Simulation summary

Crystal  Symmetry  experimental value  Theory  Result
Au2MnAl  Fm-3m  -  r2SCAN  ρ_calc 12.25 g/cc; energy above the lowest-energy combination of other phases 16 meV atom⁻¹; cohesion energy 3.78 eV atom⁻¹; N(EF) 0.36 per eV per atom
CaPr2Sn2  No. 127  -  r2SCAN  ρ_calc 5.88 g/cc; energy above the lowest-energy combination of other phases 9 meV atom⁻¹; N(EF) 0.41 per eV per atom
Zr2PbC MAX phase  -  density = 9.2 g/cm³ (M2AX (211 MAX phase), theoretical density from lattice parameters)  r2SCAN  ρ_calc 8.92 g/cc; energy above the lowest-energy combination of other phases -37 meV atom⁻¹; cohesion energy 6.24 eV atom⁻¹; N(EF) 0.41 per eV per atom
KNa2Sb  No. 225  -  r2SCAN+rVV10  ρ_calc 3.05 g/cc; energy above the lowest-energy combination of other phases -18 meV atom⁻¹; cohesion energy 2.08 eV atom⁻¹
zircon thorium germanate  -  density = 7.16 g/cm³ (zircon (β), X-ray density)  r2SCAN  ρ_calc 7.07 g/cc; energy above the lowest-energy combination of other phases -4 meV atom⁻¹; cohesion energy 6.51 eV atom⁻¹
MgHgZn2Se4  I-42m  -  r2SCAN+rVV10  ρ_calc 5.62 g/cc; energy above the lowest-energy combination of other phases 29 meV atom⁻¹; cohesion energy 2.91 eV atom⁻¹
AgNO3  R3c  AgNO3 (Pbca): density = 4.352 g/cm³ (292 K)  r2SCAN  ρ_calc 4.49 g/cc; energy above the lowest-energy combination of other phases -64 meV atom⁻¹; cohesion energy 3.53 eV atom⁻¹
HgSbP  No. 156  -  optB86b-vdW  ρ_calc 7.93 g/cc; energy above the lowest-energy combination of other phases 109 meV atom⁻¹; N(EF) 0.27 per eV per atom